Computed values

chalcopyrite copper aluminum sulfide (I4̄2d) / HISS / wavenumber of the lowest-lying optical phonon at the Brillouin zone centre (negative if imaginary) 83.96 cm-1
Rh2Sn3Ge (Fmm2) / PET-OMat-S (machine-learned potential) / wavenumber of the lowest-lying optical phonon at the Brillouin zone centre (negative if imaginary) 32.79 cm-1
Au₂CuZn (P4/mmm) / SOGGA / wavenumber of the lowest-lying optical phonon at the Brillouin zone centre (negative if imaginary) 78.79 cm-1
CrLa₂MoO₈ (C2), +2% [001] uniaxial strain / PBEsol / wavenumber of the lowest-lying optical phonon at the Brillouin zone centre (negative if imaginary) 34.42 cm-1
LiTiPdTl (F-43m) / BEEF-vdW / wavenumber of the lowest-lying optical phonon at the Brillouin zone centre (negative if imaginary) 140.3 cm-1
L12 Pt₃Ti (Pm3̄m), +2% [111] uniaxial strain / EAM (force field) / wavenumber of the lowest-lying optical phonon at the Brillouin zone centre (negative if imaginary) 86.17 cm-1
BaCu₂Mg₂ (I4/mmm) / HSE06 / wavenumber of the lowest-lying optical phonon at the Brillouin zone centre (negative if imaginary) 87.53 cm-1
MoPt2-type CrNi₂ / r2SCAN / wavenumber of the lowest-lying optical phonon at the Brillouin zone centre (negative if imaginary) 187.1 cm-1